First-principles data

Calculations on tetragonal AlTa2O6 (space group #136) with r2SCAN yield a K/μ of 1.98, a longitudinal wave velocity of 7.20 km s⁻¹, a shear wave velocity of 3.96 km s⁻¹, a Debye sound velocity vD of 4.41 km s⁻¹, a θD of 596 K and a glass limit of κ_lat of 1.7 W/(m·K). Calculations on tetragonal Ru4Ir5 (space group #139) with r2SCAN (remark: metallic, and in good metals electrons carry most of the heat) yield a K/μ of 1.49, a longitudinal wave velocity of 6.15 km s⁻¹, a shear wave velocity of 3.66 km s⁻¹, a Debye sound velocity vD of 4.05 km s⁻¹, a θD of 502 K and a glass limit of κ_lat of 1.3 W/(m·K). Calculations on tetragonal Ca2RhIn8 (space group #123) with r2SCAN (remark: metallic, and in good metals electrons carry most of the heat) yield a K/μ of 1.70, a longitudinal wave velocity of 3.76 km s⁻¹, a shear wave velocity of 2.16 km s⁻¹, a Debye sound velocity vD of 2.40 km s⁻¹, a θD of 247 K and a glass limit of κ_lat of 0.54 W/(m·K). With r2SCAN, we obtain for orthorhombic Ca4AuGa3 (space group #25) (remark: metallic, and in good metals electrons carry most of the heat) a K/μ of 1.82, a longitudinal wave velocity of 3.99 km s⁻¹, a shear wave velocity of 2.25 km s⁻¹, a Debye sound velocity vD of 2.50 km s⁻¹, a θD of 252 K and a glass limit of κ_lat of 0.54 W/(m·K). With r2SCAN, we obtain for hexagonal MgMn3Fe3P4 (space group #187) (remark: metallic, and in good metals electrons carry most of the heat) a K/μ of 1.86, a longitudinal wave velocity of 7.08 km s⁻¹, a shear wave velocity of 3.96 km s⁻¹, a Debye sound velocity vD of 4.41 km s⁻¹, a θD of 570 K and a glass limit of κ_lat of 1.6 W/(m·K). With r2SCAN, we obtain for orthorhombic CaRuIn4 (space group #51) (remark: metallic, and in good metals electrons carry most of the heat) a K/μ of 3.13, a longitudinal wave velocity of 3.63 km s⁻¹, a shear wave velocity of 1.72 km s⁻¹, a Debye sound velocity vD of 1.93 km s⁻¹, a θD of 202 K and a glass limit of κ_lat of 0.48 W/(m·K). With r2SCAN, we obtain for monoclinic CuHf2F11 (space group #15) a K/μ of 1.39, a longitudinal wave velocity of 4.69 km s⁻¹, a shear wave velocity of 2.84 km s⁻¹, a Debye sound velocity vD of 3.14 km s⁻¹, a θD of 398 K and a glass limit of κ_lat of 1.0 W/(m·K). With r2SCAN, we obtain for orthorhombic Pr2SnS5 (space group #55) a K/μ of 2.16, a longitudinal wave velocity of 4.81 km s⁻¹, a shear wave velocity of 2.57 km s⁻¹, a Debye sound velocity vD of 2.87 km s⁻¹, a θD of 303 K and a glass limit of κ_lat of 0.70 W/(m·K). With r2SCAN, we obtain for NiCoS4 (space group P21/c) (remark: metallic, and in good metals electrons carry most of the heat) a K/μ of 1.48, a longitudinal wave velocity of 6.52 km s⁻¹, a shear wave velocity of 3.89 km s⁻¹, a Debye sound velocity vD of 4.31 km s⁻¹, a θD of 523 K and a glass limit of κ_lat of 1.3 W/(m·K). With r²SCAN+rVV10, we obtain for monoclinic La6Ir2TeSe3 (space group #12) (remark: metallic, and in good metals electrons carry most of the heat) a K/μ of 2.12, a longitudinal wave velocity of 3.80 km s⁻¹, a shear wave velocity of 2.04 km s⁻¹, a Debye sound velocity vD of 2.28 km s⁻¹, a θD of 221 K and a glass limit of κ_lat of 0.47 W/(m·K). Calculations on tetragonal spinel lithium zinc niobate with r2SCAN yield a K/μ of 2.38, a longitudinal wave velocity of 6.28 km s⁻¹, a shear wave velocity of 3.26 km s⁻¹, a Debye sound velocity vD of 3.65 km s⁻¹, a θD of 488 K and a glass limit of κ_lat of 1.4 W/(m·K). With r2SCAN, we obtain for tetragonal PdPtAgZn (space group #99) (remark: metallic, and in good metals electrons carry most of the heat) a K/μ of 3.26, a longitudinal wave velocity of 4.17 km s⁻¹, a shear wave velocity of 1.95 km s⁻¹, a Debye sound velocity vD of 2.19 km s⁻¹, a θD of 264 K and a glass limit of κ_lat of 0.74 W/(m·K). Calculations on orthorhombic TiPt2Au (space group #59) with r2SCAN (remark: metallic, and in good metals electrons carry most of the heat) yield a K/μ of 3.01, a longitudinal wave velocity of 4.37 km s⁻¹, a shear wave velocity of 2.10 km s⁻¹, a Debye sound velocity vD of 2.36 km s⁻¹, a θD of 281 K and a glass limit of κ_lat of 0.76 W/(m·K). With r2SCAN, we obtain for cubic GaSi23 (space group #223) (remark: metallic, and in good metals electrons carry most of the heat) a K/μ of 1.64, a longitudinal wave velocity of 8.18 km s⁻¹, a shear wave velocity of 4.74 km s⁻¹, a Debye sound velocity vD of 5.26 km s⁻¹, a θD of 558 K and a glass limit of κ_lat of 1.2 W/(m·K). With r2SCAN, we obtain for cubic Ho10Mn13C18 (space group #217) (remark: metallic, and in good metals electrons carry most of the heat) a K/μ of 1.45, a longitudinal wave velocity of 5.84 km s⁻¹, a shear wave velocity of 3.50 km s⁻¹, a Debye sound velocity vD of 3.88 km s⁻¹, a θD of 496 K and a glass limit of κ_lat of 1.3 W/(m·K). Calculations on monoclinic BiGeF7 (space group #4) with r2SCAN yield a K/μ of 1.44, a longitudinal wave velocity of 3.84 km s⁻¹, a shear wave velocity of 2.30 km s⁻¹, a Debye sound velocity vD of 2.55 km s⁻¹, a θD of 314 K and a glass limit of κ_lat of 0.81 W/(m·K). Calculations on MgB9N (space group R-3m) with r2SCAN yield a K/μ of 1.21, a longitudinal wave velocity of 13.2 km s⁻¹, a shear wave velocity of 8.30 km s⁻¹, a Debye sound velocity vD of 9.14 km s⁻¹, a θD of 1368 K and a glass limit of κ_lat of 4.2 W/(m·K). With r²SCAN+U, we obtain for triclinic CuCoV2O7 (space group #1) a K/μ of 2.62, a longitudinal wave velocity of 5.83 km s⁻¹, a shear wave velocity of 2.93 km s⁻¹, a Debye sound velocity vD of 3.29 km s⁻¹, a θD of 429 K and a glass limit of κ_lat of 1.2 W/(m·K). With r2SCAN, we obtain for YCuGa2 (space group Cmmm) (remark: metallic, and in good metals electrons carry most of the heat) a K/μ of 1.77, a longitudinal wave velocity of 5.01 km s⁻¹, a shear wave velocity of 2.85 km s⁻¹, a Debye sound velocity vD of 3.16 km s⁻¹, a θD of 357 K and a glass limit of κ_lat of 0.86 W/(m·K). Calculations on rock-salt lutetium bismuthide with r²SCAN+rVV10 (remark: metallic, and in good metals electrons carry most of the heat) yield a K/μ of 1.54, a longitudinal wave velocity of 3.30 km s⁻¹, a shear wave velocity of 1.95 km s⁻¹, a Debye sound velocity vD of 2.16 km s⁻¹, a θD of 209 K and a glass limit of κ_lat of 0.42 W/(m·K). Calculations on hexagonal Lu5Si3 (space group #193) with r2SCAN (remark: metallic, and in good metals electrons carry most of the heat) yield a K/μ of 1.24, a longitudinal wave velocity of 4.44 km s⁻¹, a shear wave velocity of 2.76 km s⁻¹, a Debye sound velocity vD of 3.05 km s⁻¹, a θD of 323 K and a glass limit of κ_lat of 0.70 W/(m·K). With r2SCAN, we obtain for cubic Ta5AuS (space group #216) (remark: metallic, and in good metals electrons carry most of the heat) a K/μ of 2.43, a longitudinal wave velocity of 4.50 km s⁻¹, a shear wave velocity of 2.32 km s⁻¹, a Debye sound velocity vD of 2.60 km s⁻¹, a θD of 297 K and a glass limit of κ_lat of 0.75 W/(m·K). With r2SCAN, we obtain for Heusler Ru2TiSn (space group Fm-3m) a K/μ of 1.83, a longitudinal wave velocity of 6.23 km s⁻¹, a shear wave velocity of 3.50 km s⁻¹, a Debye sound velocity vD of 3.90 km s⁻¹, a θD of 468 K and a glass limit of κ_lat of 1.2 W/(m·K). Calculations on Ti3Cu2Al4 (space group C2/m) with r2SCAN (remark: metallic, and in good metals electrons carry most of the heat) yield a K/μ of 1.44, a longitudinal wave velocity of 7.31 km s⁻¹, a shear wave velocity of 4.39 km s⁻¹, a Debye sound velocity vD of 4.86 km s⁻¹, a θD of 587 K and a glass limit of κ_lat of 1.5 W/(m·K).